First-principles data

formula & symmetry & functional & splitting of the top two valence bands [eV] \\
\hline
Rb2KZn2F7 & I4/mmm & r²SCAN & 0.00 \\